Calculated properties

When S on Si's site next to interstitial O in diamond cubic Si (space group Fd-3m) (net spin 1 μB at charge +1 and 0 μB at charge 0, in a metastable form at charge 0) is calculated with HSE (remark: such values missed their lab check), the FWHM at 0 K of the luminescence from electron capture by a centre of charge +1 is 0.06 eV and the luminescence band width at 0 K for capture of a hole by the defect with charge 0 is 0.07 eV. When N on O's site next to a vacancy of O in monoclinic HfO2 (space group P21/c) (on the O site with 4 Hf neighbours at a mean 2.20 Å and the O site with 4 Hf neighbours at a mean 2.20 Å, net spin 1 μB at charge 0 and 0 μB at charge -1, in a metastable form at charge 0) is calculated with DD-r2SCAN (remark: such values missed their lab check), the FWHM at 0 K of the luminescence from electron capture by a centre of charge 0 is 0.48 eV.